DFT results

compound & symmetry & system & functional & E$_{vac}$ − E$_{VBM}$ [eV] \\
\hline
(100) VCaAs$_2$O$_8$ surface & C2/m, no. 12 & 4.0 Å thin film & HSE & 6.51 \\
(010) SnGeSeTe surface & Cc, no. 9 & 8.4 Å thin film & HSE & 4.90 \\
BaRhO6I & P312 & (11-20) surface, 5.2 Å film & mBEEF & 6.01 \\
strontium zinc antimonide Sr$_2$ZnSb$_2$ & Cmc2$_1$, no. 36 & (100) slab, 9.2 Å thin film & LDA & 3.92 \\